Simulation summary

BaV4O6 (P4/mmm); DFT (PBEsol) (remark: doubtful); reflectivity at 589 nm 49.44 %; imaginary part of the refractive index at 589 nm 2.709
Al2 In1 P1 Sb2 (Cm); PET-OMat-S (machine-learned potential); average volume per atom 28 A^3/atom
Co4 N3 (I4/mmm); SevenNet-l3i5 (machine-learned potential); formation energy 0.3 eV per atom
Ba5 Bi4 (Cmce), at 1 GPa; DFT (r2SCAN); average volume per atom 42 A^3/atom